First-principles data

Cu substituting for Al at the Σ5 (310)[001] symmetric tilt grain boundary in CsCl-type RhAl, one solute atom per 0.84 nm²; DFT-r2SCAN (remark: not checked against measurements); Rice-Wang change in the work of separation per solute atom (negative if embrittling) (solute at its most stable site on either fracture surface) 0.52 eV; change in the work of separation per area (solute at its most stable site on either fracture surface) 0.10 J/m²; free-surface segregation energy from a substitutional site in bulk RhAl (negative if bound) (solute at its most stable site on either fracture surface) 0.31 eV
cubic Sc2O3, Cu in an interstitial position; DFT-r2SCAN; distance from the Cu atom to its nearest neighbour, O (charge +3) 2.02 Å
CNH2* → CNH* + H* on Rh(111); non-spin-polarized r2SCAN+rVV10//rev-vdW-DF2 in VASP (remark: the same calculation in rev-vdW-DF2 missed its lab check; these minima needn't be the lowest); forward barrier from the local minimum just before the transition state 1.386 eV; reverse barrier from the local minimum just after the transition state 1.003 eV
sublimation Ga2(dmae)2Cl4(s) → Ga2(dmae)2Cl4(g), molecular solid, P21/c, 2 f.u. per primitive cell; PBE0-D4//rev-vdW-DF2 (remark: the same calculation in rev-vdW-DF2 missed its lab check on differences between like compounds); static sublimation energy (no vibrations) 139.5 kJ/mol; sublimation enthalpy at 298 K 134.3 kJ/mol; D4 dispersion part of the static sublimation energy 120.0 kJ/mol
H-atom loss on electron ionization of gaseous AlHCl (products: AlCl⁺ + H + 2 e⁻); PBE0-D3(BJ)//ωB97X-D3(BJ) (remark: not checked against measurements); thermochemical threshold energy at 0 K 10.68 eV
a-Al2O3/SnO(001) heterostructure, Al atom (bonded to 4 O at 1.75 to 1.88 Å and 1 Sn at 2.97 Å; 0.8 Å into the amorphous Al2O3 from the interface) in a stack; r2SCAN ΔSCF on HSE06+D3(BJ) geometries (remark: atoms' shifts narrowly missed their lab check; one small model of the interface; the frozen core made Al's shifts 12% off in test molecules); core-level Al 2p binding-energy shift (relative to the mean line inside the amorphous Al2O3) -0.86 eV
amorphous TiO2 surface with an OH density of 4.1 nm⁻², dimethylbis(methylcyclopentadienyl)hafnium adsorbed, in-plane cell area 1.46 nm², pressure of the gas 10 Pa; transition-state theory on HSE06-D3(BJ)//r2SCAN+rVV10 (remark: not checked against measurements; one patch of a glass that a learned potential made); log10 of the equilibrium fractional coverage by the intact molecule, ignoring reactions (250 °C) -0.7
[La(C6H4O2)(H2O)7]⁺(aq), capped square antiprismatic, singlet, ligand bound by 2 phenolic O; ligand, in any protonation state: catecholate; ωB97M-V/SMD//B3LYP-D4 with no outer waters; HOMO energy -7.229 eV; LUMO energy (may be a diffuse state) 0.361 eV; continuum solvation energy -443.8 kJ/mol; dipole moment (about the center of mass) 19.81 D
β-Si3N4(0001) (6.0 NH2/nm², 6.0 NH/nm²), O atom (bonded to C and Al; accepting 2 H bonds from N) of intact adsorbed AlMe2(OiPr), adsorbed at a surface density of 0.67 × 10¹⁴ per cm²; PBEsol ΔSCF on r2SCAN+rVV10 geometries (remark: its lab check passed, but had no case like this); core-level O 1s binding energy (from the vacuum level of the adsorbate-free surface, calibrated to one measured line) 534.76 eV
wurtzite ZnO (space group P63mc), Cu substitutional on Zn next to a N substitutional on O, charge 0, spin 1, about C1 symmetry, nucleus: Cu with 1 N at 1.82 Å and 3 O at 1.98 to 2.02 Å, part of the defect and with the most spin; DFT-HSE06 (remark: transition-metal guests' couplings missed their lab check; much of the isotropic part may be the PAW potential's error; the orbital term is left out, and may be large); principal ⁶³Cu hyperfine value (smallest in size) 184 MHz; principal ⁶³Cu hyperfine value (middle in size) -239 MHz; principal ⁶³Cu hyperfine value (largest in size) -245 MHz; core-polarization part of the isotropic ⁶³Cu hyperfine coupling -112 MHz
initially bare monoclinic HfO2(-111), after replacing 1.5 O per nm² by S, reaction O(surface) + 1/2 S2(g) → S(surface) + 1/2 O2(g), 1.31 nm² cell; HSE06//r2SCAN+rVV10 (remark: not checked against measurements); mean reaction energy (from zero up to this coverage) 1.24 eV
an O vacancy near the interface of HfO2/SiO2 on Si(001), 0.8 Å into the amorphous SiO2 from interface 3, the second interface of SiO2 with HfO2, total charge +1, reaction: H in the O vacancy → the vacancy + H on a nearby anion; DFT-HSE06 (remark: one path at one site in one model; the products have a lower arrangement; not checked against measurements); reverse barrier 0.36 eV; reaction energy (final less initial state) 1.57 eV
gas-phase reaction Pb(NEtMe)2 → Pb(NHMe)(NEtMe) + C2H4; transition-state theory on r2SCAN-D4//PBE0-D3(BJ) (remark: not checked against measurements); log10 of the high-pressure rate constant in s⁻¹ (200 °C) -12.6; log10 of the high-pressure rate constant in s⁻¹ (300 °C) -8.1; log10 of the high-pressure rate constant in s⁻¹ (400 °C) -4.8
[PO(OH)3] in aqueous solution, T-4 geometry, singlet spin state; ωB97M-V/SMD//B3LYP-D4 with 12 explicit outer waters; mean total intrinsic atomic orbital charge on the outer waters 0.21 e
[010](201) symmetrical tilt boundary in β-tin; RPBE (remark: the same calculation in r2SCAN missed its lab check; a lower structure may exist; may depend on the cell's size; the boundary is a wide layer; sensitive to the k-points); grain boundary energy 0.145 J/m²
quartz (SiO2) (space group P3221), Li in an interstitial position, charge 0, spin 1/2, about C1 symmetry, nucleus: O with 2 Si at 1.61 to 1.63 Å, 3.29 Å from the atom with the most spin; r2SCAN on HSE06 geometries (remark: this charge is never the stable one; its structure isn't quite that of the measured centre); quadrupole coupling eQVzz/h of ¹⁷O -5.29 MHz; net spin on the atom (in its Voronoi cell) 0.026 electrons
Cl-covered Si(001)-2×1, with one Ge atom just under the site, reaction H(g) + Cl* → HCl(g) (abstraction by a radical) at a surface Si atom, 2.36 nm² cell; r2SCAN+rVV10; zero-point correction to the activation barrier (from the adsorbed state) 0.00 eV; zero-point correction to the transition-state energy (relative to the separated reactants) 0.02 eV; zero-point correction to the adsorption energy before reaction 0.02 eV; zero-point correction to the reaction energy (from the separated reactants to the separated products) 0.14 eV
Ni2YB2 (space group C2/c), relaxed using the r2SCAN functional, b the shortest axis and a the longest; LAK; product ρλ of resistivity and mean free path (constant mean free path, from the conductivity's mean over directions) 15.9 ×10⁻¹⁶ Ω m²
wurtzite AlN containing 41.7 at.% chromium relative to total cations, zero stress, single Al28Cr20N48 SQS, homogeneous polarization switching via the nonpolar h-BN-like phase; HSE06 on r2SCAN+rVV10 geometries (remark: a structure wasn't relaxed in its final electronic state; an electronic state is unsure; a structure has almost no gap, so the k-mesh may be too coarse); calculated band gap (at the transition state) 0.6 eV
fragmentation of gaseous W(NH2) into W⁻ and NH2 upon electron attachment; PBE0-D3(BJ)//ωB97X-D3(BJ) (remark: not checked against measurements; a ground state's spin is unsure); thermochemical threshold energy at 0 K 2.70 eV
gas-phase dissociation Si(nPr)F2 → SiF2 + nPr; ωB97M-V//ωB97X-D3(BJ) (remark: not checked against measurements); bond dissociation energy at 0 K 1.47 eV
interfacial F at coincident W(001)/TiN(001), minimum-energy interstitial site, 1 solute atom/0.80 nm², supercell matching 8:9 surface cells, rotation θ = 45°, ε(TiN) = -0.2%, -0.2%; DFT-r2SCAN (remark: not checked against measurements; an idealized interface, with no sites tried inside the TiN); segregation energy from a substitutional site in bulk W (negative if bound) -5.17 eV
the gas-phase dissociation AlMe2(OCH2CF3) → AlMe(OCH2CF3) + CH3; r2SCAN-D4//ωB97X-D3(BJ) (remark: not checked against measurements); bond dissociation energy at 0 K 3.28 eV
homogeneous gas-phase silylation step Ga(CH3)3 + SiHCl3 → Ga(SiCl3)(CH3)2 + CH4; CCSD(T)//ωB97X-D3(BJ) (remark: not checked against measurements); reaction enthalpy at 298 K -33.0 kJ/mol
otherwise H-covered Si(110), band of the Si-H stretch of SiH bonded to three Si (3 modes per cell) at the reacting site before the step SiH2Cl* → SiH* + HCl(g) (at two bonded surface atoms (Si-SiH2Cl and Si-H)), 1.3 nm² cell; rev-vdW-DF2; harmonic wavenumber (intensity-weighted mean) 2078 cm-1
the reaction chd* → cyclo[CH2CHCHCHCHCH]* + H* on N/Ti-terminated TiN(100), chd: 1,3-cyclohexadiene; r2SCAN+rVV10//rev-vdW-DF2 (remark: not checked against measurements); reaction energy (each species adsorbed separately) 0.00 eV
substitutional N on an O site with added H near the amorphous HfO2/amorphous InGa3Zn2O8 interface, within non-crystalline InGa3Zn2O8, 6.4 Å from interface no. 1; HISS (remark: one site in one model; the passivant doesn't stay bonded at the defect; includes a wider rearrangement of the stack; its depth differs with its charge; the same calculation in HSE06 missed its lab check); transition level above valence band of amorphous InGa3Zn2O8 (+2/0) 1.78 eV
amorphous InGaO_x (In/Ga = 1/2), O atom (bonded to 1 In and 2 Ga; 2.82 Å from the defect) at interstitial H (charge -1; as H on metal; nearest metals In at 1.9 Å, In at 1.9 Å, Ga at 2.7 Å, Ga at 2.8 Å and Ga at 3.3 Å); LAK on r2SCAN geometries (remark: such values missed their lab check; a learned potential made the glass; usually not the lowest form at this charge); quadrupole coupling C_Q of ¹⁷O 5.27 MHz
the gas-phase reaction GeMe → Ge + Me; ωB97M(2)//PBE0-D3(BJ); bond dissociation enthalpy at 298 K 253.2 kJ/mol
diamond-cubic Ge, substitutional Si next to H in an interstitial position, C_3v configuration in the +1 charge state, lattice constants fixed at measured values; DFT-HSE06; bond length H-Si (at the defect, 64-site cell, one k-point) 1.565 Å
cyclo[CH(SiH2)CHCHCHCH]* → cyclo[CH(SiH)CHCHCHCH]* + H* on Si-terminated tetragonal MoSi2(112); harmonic transition-state theory on r2SCAN+rVV10//rev-vdW-DF2 (remark: the same calculation in rev-vdW-DF2 missed its lab check on barriers; the surface itself rearranges; the saddle has no imaginary mode on a rigid slab); log10 of the forward rate constant in s⁻¹ (200 °C) 7.3; log10 of the forward rate constant in s⁻¹ (300 °C) 8.4; log10 of the forward rate constant in s⁻¹ (400 °C) 9.2; log10 of the backward rate constant in s⁻¹ (300 °C, per site at unit coverages) 7.1
F + F system (two neutral atoms in free space), lowest state found, classical two-body scattering using the repulsive portion of V(R), COM collision energy; scalar-relativistic r2SCAN (remark: not checked against measurements); momentum-transfer cross section (at 100 eV) 1.42 Å²; momentum-transfer cross section (at 300 eV) 0.803 Å²; momentum-transfer cross section (at 1000 eV) 0.354 Å²; momentum-transfer cross section (at 3000 eV) 0.128 Å²